Simulation summary

RbGeO6I [No. 149], neutral interstitial He atom, cell size N_atoms = 27 by r²SCAN+SOC -> theoretical maximum gap around the Fermi energy 3.514 eV, theoretical energy of the lowest unoccupied state relative to the highest occupied state 3.514 eV